DFT results

Q: What does DFT (r2SCAN) give for C1 Mg1 Nb2 [R3m]?
A: The density is 5.751 g/cm³, the mean distance to the nearest neighbour is 2.413 Å, the lattice constant a is 3.143 Å, the lattice constant c is 22.49 Å and the mean distance from the Nb site to its 3 nearest neighbours is 2.178 Å.